aqueous species Ca(C₆H₅O₇)(OH)(H₂O)₃²⁻, distorted capped trigonal prismatic, singlet, ligand bound by 1 alcohol OH and 2 carboxyl O, protonated at coordinated alcohol O; ligand, in any protonation state: citrate
functional: ωB97M-V/SMD//B3LYP-D4 with no outer waters
intrinsic atomic orbital charge on Ca: 1.76 e
intrinsic atomic orbital charge on the citrate ligand: -2.87 e
mean intrinsic atomic orbital charge per water ligand: -0.05 e
intrinsic atomic orbital charge on the hydroxide ligand: -0.73 e
intrinsic atomic orbital charge on the most positive H: 0.428 e